(110) CoCr2 surface (I4/mmm), slab thickness = 8.5 Å by HSE06 -> calculated energy gap 0.0 eV
MnGeTe3 (R-3), two-dimensional crystal, 2 ML by r²SCAN+rVV10 -> net magnetic moment μ 0.8 μ_B/atom
Zn4HgS2Te3 (Cm) by HSE06 -> shortest interatomic distance 2.362 angstrom
(11-20) CdTlSbBr6 surface (P312), slab thickness = 3.6 Å by HISS -> calculated lowest direct bandgap 3.022 eV
TaHf2Se6 (C2/m) by HSE06+D3(BJ) (remark: doubtful: it includes the strain energy of another functional's geometry) -> enthalpy of formation -1.3 eV/atom
AuCu3In (Imma), (001) surface, 6.4 Å film by optPBE-vdW -> work function φ 4.3 eV
Ni5Cr (P-62m) by SevenNet-l3i5 (machine-learned potential) -> C44 65.50 GPa, Poisson's ratio (Voigt–Reuss–Hill average) 0.348, v_L (polycrystal) 6.247 km s⁻¹, polycrystalline shear wave velocity 3.015 km s⁻¹, θ_D from the mean sound velocity 455.0 K
SnMoTi (I4/mmm) by SCAN+rVV10 -> calculated energy gap 0.0 eV